{"formula": "Na2BiPaO6", "sg": "R3", "xc": "r2SCAN meta-GGA", "formation energy from the elements [eV atom⁻¹]": -2.29}
{"formula": "Sc2TiPt9", "sg": "P4/mmm", "xc": "r2SCAN meta-GGA", "formation energy from the elements [eV atom⁻¹]": -1.07}
{"formula": "La4Pd5Cu2", "sg": "P2/m", "xc": "r2SCAN meta-GGA", "formation energy from the elements [eV atom⁻¹]": -0.69}
{"formula": "YbInBr3", "sg": "Cmcm", "xc": "r2SCAN+rVV10", "formation energy from the elements [eV atom⁻¹]": -1.61}
{"formula": "K2NpO2Br4", "sg": "C2/m", "xc": "r2SCAN+rVV10", "formation energy from the elements [eV atom⁻¹]": -2.11}
{"formula": "Sr2CaPt4Sn3", "sg": "P-4m2", "xc": "r2SCAN meta-GGA", "formation energy from the elements [eV atom⁻¹]": -0.88}
{"formula": "Zn2Al3", "sg": "C2/m", "xc": "r2SCAN meta-GGA", "formation energy from the elements [eV atom⁻¹]": 0.06}
{"formula": "Cs4CoCl6", "sg": "Cc", "xc": "r2SCAN+U+rVV10", "formation energy from the elements [eV atom⁻¹]": -1.92}
{"formula": "BaCu2GaAl2", "sg": "Cmcm", "xc": "r2SCAN meta-GGA", "formation energy from the elements [eV atom⁻¹]": -0.34}
{"formula": "Nb2MnFe5B2", "sg": "P4/mbm", "xc": "r2SCAN meta-GGA", "formation energy from the elements [eV atom⁻¹]": -0.16}
{"formula": "MgPdTe", "sg": "Pnma", "xc": "r2SCAN meta-GGA", "formation energy from the elements [eV atom⁻¹]": -0.69}
{"formula": "CsUO2(SeO3)Cl", "sg": "P21/c", "xc": "r2SCAN meta-GGA", "formation energy from the elements [eV atom⁻¹]": -2.24}
{"formula": "Ca2Mg", "sg": "P4/mmm", "xc": "r2SCAN meta-GGA", "formation energy from the elements [eV atom⁻¹]": -0.05}
{"formula": "Ca2Pt", "sg": "P-62m", "xc": "r2SCAN meta-GGA", "formation energy from the elements [eV atom⁻¹]": -0.80}
{"formula": "Ba3Sc2UO9", "sg": "P-3m1", "xc": "r2SCAN meta-GGA", "formation energy from the elements [eV atom⁻¹]": -3.53}
{"formula": "Sb4S5Cl2", "sg": "Pnma", "xc": "r2SCAN+rVV10", "formation energy from the elements [eV atom⁻¹]": -0.52}